the reaction Ir(acac)3* + O* → Ir(CH3C(O)CC(CH3)O)(acac)2* + OH* on Ir(211), acac: acetylacetonate by r2SCAN+rVV10//rev-vdW-DF2 (remark: this method puts whole depositions too far uphill) → reaction energy (each species adsorbed separately) -1.57 eV
the reaction acac* + H2O* → Hacac* + OH* on Ru(10-11), Hacac: acetylacetone (enol), acac: acetylacetonate by rev-vdW-DF2 (remark: not checked against measurements) → reaction energy (each species adsorbed separately) 0.05 eV
W(110) whose terrace holds 0.9 Cl atoms per nm², etch step *WO + *Cl → WOCl(g) (the W is an adatom, and takes Cl from the terrace), 1.13 nm² cell by RPBE//r2SCAN+rVV10 (remark: not checked against measurements) → reaction energy (to the adsorbed products, before desorption) 0.97 eV, reaction energy (to the adsorbed product in its lowest form found) -0.70 eV
dried amorphous SiO2, with strained, exposed Si and 1.4 free OH per nm², reaction Ru(tmm)(CO)3 → Ru(tmm)(CO)2* + CO (Ru(tmm)(CO)3 = tricarbonyl(trimethylenemethane)ruthenium), 1.45 nm² cell by optB88-vdW//r2SCAN+rVV10 (remark: not checked against measurements; one patch of a glass that a learned potential made; the slab has a lower form) → reaction energy (from the separated reactants to the adsorbed products) 0.57 eV, reaction energy (from the separated reactants to the separated products) 0.78 eV, desorption energy of the gaseous product 0.21 eV
CH$_{4}$* → CH$_{3}$* + H* on Mo(110) by rev-vdW-DF2 (remark: not checked against measurements) → reaction energy (each species adsorbed separately) -0.81 eV
amorphous Si$_{3}$N$_{4}$ film surface with NH$_{2}$ and NH site densities of 4.3 and 4.3 nm⁻², respectively, reaction N-H* + SiMe3(NMe2) → N-SiMe3* + HNMe2 (SiMe3(NMe2) = (dimethylamino)trimethylsilane), 1.16 nm² cell by HSE06-D3(BJ)//r2SCAN+rVV10 (remark: not checked against measurements; its edge-sharing tetrahedra may be unusually reactive; one patch of a glass that a learned potential made; the slab has a lower form) → reaction energy (from the separated reactants to the adsorbed products) -1.07 eV, reaction energy (from the separated reactants to the separated products) -0.54 eV, desorption energy of the gaseous product 0.53 eV
reaction Pt(CH3)3(Cp)* → Pt(cyclo[CCHCHCHCH])(CH3)3* + H* on Si-terminated PtSi(011) (axes b < a < c) by rev-vdW-DF2 (remark: this method puts whole depositions too far uphill) → reaction energy (each species adsorbed separately) -1.56 eV
elementary step SiF$_{3}$N(CH$_{3}$)$_{2}$* + * → N(CH$_{3}$)$_{2}$* + SiF$_{3}$* on tetragonal MoSi$_{2}$(112) with Si termination by RPBE//rev-vdW-DF2 (remark: not checked against measurements) → reaction energy (each species adsorbed separately) -0.98 eV
the reaction OCHNCHO* → OCHNCO* + H* on Cu(111) by RPBE//rev-vdW-DF2 (remark: not checked against measurements) → reaction energy (each species adsorbed separately) 1.01 eV
Ti(N(CH3)2)2Cl2 + AlCl3 → Ti(N(CH3)2)2Cl + AlCl4 (all species adsorbed on γ-TiAl(110), Al termination) by rev-vdW-DF2 (remark: this method puts whole depositions too far uphill) → reaction energy (each species adsorbed separately) 0.51 eV
amorphous Si$_{2}$N$_{2}$O surface with 1.7 NH$_{2}$/nm², 3.4 OH/nm² and 3.4 NH/nm², etch step (*NH)2(*O)SiF + H2O(g) → (*NH)(*O)SiF(OH) + *NH2 (H2O breaking the Si-N back bond), at the Si that starts bonded to F at 1.59, O at 1.64, N at 1.69 and N at 1.71 Å, whose 1.71 Å bond breaks, 1.18 nm² cell by RPBE//r2SCAN+rVV10 (remark: not checked against measurements; its edge-sharing tetrahedra may be unusually reactive; one patch of a glass that a learned potential made; one site of one small amorphous model; the surface is metastable, as it has a lower form) → reaction energy (from the separated reactants to the product) -0.35 eV
clean (0001) surface of cobalt, reaction Ru(tmm)(CO)3 → Ru(tmm)(CO)2* + CO* (Ru(tmm)(CO)3 = tricarbonyl(trimethylenemethane)ruthenium) at a full inhibitor layer of butanethiol (bound by BuSH → C4H9S* + ½ H2; 6.1 per nm²), less one molecule per cell,, 1.47 nm² cell by r2SCAN+rVV10 (remark: not checked against measurements; a spectator ligand has slipped on or left its metal) → reaction energy (from the separated reactants to the adsorbed products) 0.27 eV
Al(N(CH$_{3}$)$_{2}$)(C$_{2}$H$_{5}$)$_{2}$* → Al(C$_{2}$H$_{5}$)$_{2}$* + N(CH$_{3}$)$_{2}$* on the Al-terminated Al$_{3}$Ta(110) surface by RPBE//rev-vdW-DF2 (remark: this method puts whole depositions too far uphill) → reaction energy (each species adsorbed separately) 0.03 eV
organosilicate glass (SiCOH) with two methyl groups to three Si (modelled as Si27C18O45H54), reaction Si-O + H2O → Si-OH + H-O of one molecule with one Si-O bond, at one 1.64 Å bond picked for a low product, with the attacked Si bonded to 3 O and 1 C, and the leaving O to 2 Si at an angle of 140° to the bond by r2SCAN on r2SCAN+rVV10 geometries (remark: the same calculation in r2SCAN+rVV10 missed its lab check on reaction energies; the glass is a bond-switching model) → reaction energy (from the free gas and the empty glass, negative if favourable) -0.33 eV
the reaction Ti(CH3CH(CH3)O)2(NH2)* → Ti(CH3CH(CH3)O)2* + NH2* on N/Ti-terminated TiN(100) by RPBE//rev-vdW-DF2 (remark: this method puts whole depositions too far uphill) → reaction energy (each species adsorbed separately) 0.96 eV
bond scission in adsorbed C$_{2}$H$_{2}$ yielding CHC* + H* on the Ni/Si termination of NiSi(010) (Miller indices for b < a < c) by r2SCAN+rVV10//rev-vdW-DF2 (remark: not checked against measurements) → reaction energy (each species adsorbed separately) 0.63 eV
the reaction Al(CH3)2Cl2* → Al(CH3)2Cl* + Cl* on Al/Sc-terminated Al3Sc(111) by rev-vdW-DF2 (remark: this method puts whole depositions too far uphill) → reaction energy (each species adsorbed separately) -0.38 eV
amorphous In2O3, reaction In-O + H2O → In-OH + H-O of one molecule with one In-O bond, at one 2.19 Å bond picked as typical, with the attacked In bonded to 6 O, and the leaving O to 4 In at angles of 98°, 106° and 108° to the bond by r2SCAN+rVV10 (remark: this method missed its lab check on reaction energies; a learned potential made the glass; other bonds change too; the search is unsure in glasses with a metal; the molecule falls apart with no barrier; the attacked bond doesn't fully break; counted from a lower form of the glass) → reaction energy (from the free gas and the empty glass, negative if favourable) 0.75 eV
the reaction SiCH2CHCH2* → CH2CHCH2* + Si* on Si-terminated NiSi2(111) by rev-vdW-DF2 (remark: not checked against measurements) → reaction energy (each species adsorbed separately) -0.05 eV
amorphous SiO_x (x = 1.75) in a supercell of composition Si$_{40}$O$_{70}$, reaction Si-O + NH3 → Si-NH2 + H-O of one molecule with one Si-O bond, mean over 3 typical bonds by r2SCAN on r2SCAN+rVV10 geometries (remark: the same calculation in r2SCAN+rVV10 missed its lab check on reaction energies; the glass is a bond-switching model; at some sites the attacked bond doesn't fully break) → reaction energy (from the free gas and the empty glass, negative if favourable) 1.37 eV
the reaction Ni(cyclo[CCHCHCHCH])(CH2CHCH2)* → Ni(CH2CHCH2)* + cyclo[CCHCHCHCH]* on Ni(111) by RPBE//rev-vdW-DF2 (remark: this method puts whole depositions too far uphill) → reaction energy (each species adsorbed separately) 0.62 eV
the reaction CHNC(CH3)NC* → CNC(CH3)NC* + H* on Rh(111) by r2SCAN+rVV10//rev-vdW-DF2 (remark: not checked against measurements; the slab's lower magnetic state isn't used) → reaction energy (each species adsorbed separately) -0.38 eV
WBr* + H* → W* + HBr* on tetragonal WSi$_{2}$ (112), Si-terminated surface by rev-vdW-DF2 (remark: this method puts whole depositions too far uphill) → reaction energy (each species adsorbed separately) 2.86 eV
the reaction CH3* → CH2* + H* on Sc/Si-terminated ScSi(010) (axes c < a < b) by RPBE//rev-vdW-DF2 (remark: not checked against measurements; the program warned about an electronic state) → reaction energy (each species adsorbed separately) 0.77 eV